Compound  Symmetry  Functional  Result
Al2SbP  I-42d  DFT-HSE06  computed least direct gap 1.80 eV; computed band gap with spin-orbit coupling 1.70 eV
Mn2CoAs3(01-12)  #166  DFT-r2SCAN  work function 4.8 eV
Pb3Se2S  #62  r²SCAN+rVV10  static permittivity that screens a point charge 216.9
Zr8Ge8Sb2AsTe5  #35  DFT-PBEsol  net magnetic moment 0.0 μB/atom